Computed values

We ran PBE0@PBE on a (010)-oriented surface of Si₂GeN₄ in P2₁/m, No. 11 (thickness t = 7.4 Å) and found that its electron affinity is 3.95 eV.
We ran HSEsol on a (101)-oriented surface of Ge in I4/mmm, No. 139 (H-capped slab of thickness 10.3 Å) and found that its electron affinity is 3.67 eV.
When an atomically thin sheet of HfTiGe₂Te₈ in Cm, No. 8 (layer count 1) is calculated with HSE06, the electron affinity is 3.99 eV.
We ran PBE on a (100)-oriented surface of PdSeS in Pca2₁, No. 29 (thickness t = 8.5 Å) and found that its electron affinity is 5.02 eV.
When the (110) surface of BTaO4 in I41/amd (13.2 Å film) is calculated with r2SCAN, the electron affinity is 4.54 eV.
We ran HSEsol on a (110)-oriented surface of chalcopyrite-type ZnSnSb₂ (thickness t = 8.9 Å) and found that its electron affinity is 4.38 eV.
When a (11-20) film of ScAlN2 (about 9 Å thick ({110} on the underlying cubic axes)) is calculated with r2SCAN, the electron affinity is 2.56 eV.
We ran r2SCAN on the (001) surface of alpha-cristobalite SiO2 in P41212 (10.3 Å film) and found that its electron affinity is 3.84 eV. In experiments on SiO2 (amorphous), the electron affinity is 0.9 eV (298 K).
We ran PBE on the (0001) surface of Li3Bi in P63/mmc (17.0 Å film) and found that its electron affinity is 2.37 eV.
We ran HSE06@PBE on a (111)-oriented surface of vacancy-ordered double perovskite Cs₂PtI₆ (thickness t = 6.5 Å) and found that its electron affinity is 4.27 eV.
We ran HSE06@PBE on an atomically thin sheet of 1T-HfSe₂ in P3̄m1, No. 164 (2-layer-thick film) and found that its electron affinity is 4.69 eV.
We ran PW91 on a (100)-oriented surface of orthorhombic AgInS₂ (thickness t = 10.5 Å) and found that its electron affinity is 4.83 eV.
We ran PBEsol on a (112̄0)-oriented surface of MgGeN₂ in P3m1, No. 156 (thickness t = 16.0 Å) and found that its electron affinity is 4.06 eV.
When an atomically thin sheet of InGaSSe in R3m, No. 160 (2-layer-thick film) is calculated with PBE+D4 (remark: doubtful), the electron affinity is 4.82 eV.
When a (100)-oriented surface of ferroelectric orthorhombic HfO₂ (thickness t = 7.8 Å) is calculated with HSE06@PBE, the electron affinity is 2.50 eV. In the lab, HfO2 (phase not stated) shows an electron affinity of 2.7 eV.
We ran r2SCAN+rVV10 on an atomically thin sheet of SnGeBi₄Te₈ in C2/m, No. 12 (2-layer-thick film) and found that its electron affinity is 4.26 eV.